Computed values

compound  space group  theory  lowest q = 0 optical phonon frequency ν<sub>opt</sub> (minus sign if imaginary) [cm-1]
In2AlGaSe4  No. 121  r2SCAN  33.46